When N_O defect near the interface between amorphous HfO2 and the amorphous In2O3 beneath it (at a depth of 5.5 Å in amorphous In2O3 from interface 1) is calculated with HISS (remark: one site in one model; shallow levels aren't counted; includes a wider rearrangement of the stack; a lower state of another sort isn't counted), the equilibrium trap charge state with EF at Ev of a-In2O3 is 7 e and the charge state of lowest formation energy at the conduction band minimum of amorphous In2O3 is 5 e.